## β-Si$_{3}$N$_{4}$, C incorporated on the N sublattice neighboring P incorporated on the Si sublattice, charge 0, C1 symmetry, local vibrational mode: the highest of 2
DFT (r2SCAN) results
remark: may lie within the host's longitudinal optical band
fraction of the mode's kinetic energy localized on the defect's C atom: 0.71
fraction of the mode's kinetic energy localized on the defect's P atom: 0.10
mode KE fraction on one Si (1.77 Å from defect C): 0.03
angle between the c axis and the displacement of the defect C atom: 56 °

## α-quartz SiO$_{2}$ [P3$_{2}$21], C incorporated on the Si sublattice neighboring Zr incorporated on the Si sublattice, charge 0, C1 symmetry, local vibrational mode: the 2nd highest of 5, mainly a stretch of O-C, in a phonon gap
DFT (r2SCAN) results
remark: the structure may be metastable in r2SCAN
fraction of the mode's kinetic energy localized on the defect's C atom: 0.38
normalised kinetic energy distribution (KED) weight of the O atom contributing more to the mode out of 2 nearby: 0.16
mode kinetic energy fraction on O at 1.39 Å from the defect's C: 0.10
fractional contribution of a nearby oxygen atom to the kinetic energy of the mode (lesser of 2 such contributions): 0.09
angle between the c axis and the displacement of the defect C atom: 79 °

## o-HfO$_{2}$ [Pca2$_{1}$], H interstitial defect, charge -1, C1 symmetry, local vibrational mode: the 3rd highest of 3
DFT (r2SCAN) results
fraction of the mode's kinetic energy localized on the defect's H atom: 0.90
mode kinetic energy fraction on O at 2.14 Å from the defect's H: 0.04
mode kinetic energy fraction on O at 2.29 Å from the defect's H: 0.03

## 4H-SiC, interstitial C neighboring a N interstitial defect, 4H polytype, charge -1, C1 symmetry, local vibrational mode: the 7th highest of 7, mostly of atoms other than the defect's N and C, in a phonon gap
DFT (r2SCAN) results
kinetic energy distribution (KED) fraction for one carbon atom in the vicinity of the defect: 0.36
modal kinetic energy fraction (one C at 1.51 Å from the defect C): 0.17
mode KE fraction on one Si (1.93 Å from defect C): 0.15
fraction of the mode's kinetic energy localized on the defect's C atom: 0.05
mode KE fraction on one C (1.45 Å from defect N): 0.02

## diamond cubic Si [Fd-3m], Sn on Si's site next to interstitial N, charge +1, Cs symmetry, local vibrational mode: the highest of 3
DFT (r2SCAN) results
remark: the structure may be metastable in r2SCAN
fraction of the mode's kinetic energy localized on the defect's N atom: 0.79
mode KE fraction on one Si (1.71 Å from defect N): 0.12
mode KE fraction on one Si (1.76 Å from defect N): 0.05
mode KE fraction on one Si (1.75 Å from defect N): 0.04
angle of the mode eigenvector to a ⟨111⟩ axis at the defect's nitrogen atom: 2 °

## GaN, S incorporated on the N sublattice neighboring interstitial N, charge 0, Cs symmetry, local vibrational mode: the 4th highest of 4, shared by the defect's N and S, in a phonon gap
DFT (r2SCAN) results
fraction of the mode's kinetic energy localized on the defect's N atom: 0.40
squared amplitude of the normalised mass-weighted eigenvector on a Ga atom 1.87 Å from the defect N, larger of 2 such values: 0.15
fraction of the mode's kinetic energy on a Ga atom 1.87 Å from the defect's N atom (smaller fraction of 2 such atoms): 0.15
fraction of the mode's kinetic energy localized on the defect's S atom: 0.14
mode KE fraction on one Ga (2.16 Å from defect S): 0.04
angle between the c axis and the displacement of the defect N atom: 65 °